DFT results

| Compound | Symmetry | System | Method | Remark | Surface energy γ [J/m²] |
|---|---|---|---|---|---|
| rhombohedral Au2 Cu1 Sr1 | R-3m | (10-10) face, 5.1-Å-thick slab | r2SCAN meta-GGA | - | 0.92 |
| Y6PSe3S2 | C2/m | (010) surface, 17.7 Å film | DFT (PBEsol) | - | 1.07 |
| PdAl3 | Pnma | (100) surface, 16.8 Å film | PET-OMAD-S (machine-learned potential) | - | 1.48 |
| orthorhombic Ga2 Ir1 O6 | Pnnm | (010) face, 10.3-Å-thick slab | MACE-MPA-0 (machine-learned potential) | - | 0.89 |
| tetragonal Hf1 Mo1 Zr1 | I4mm | (100) face, 6.7-Å-thick slab | HSE06 hybrid DFT | doubtful: it includes the strain energy of another functional's geometry | 2.06 |
| HfTiGe | I4/mmm | (001) surface, 22.1 Å film | r2SCAN meta-GGA | - | 1.87 |
| TaCo4Al5 | P4/mmm | (101) surface, 5.6 Å film | r2SCAN meta-GGA | - | 2.87 |
| monoclinic I1 Mg1 Sb1 Se2 | C2/m | (100) face, 6.6-Å-thick slab | PET-OMat-S (machine-learned potential) | - | 0.16 |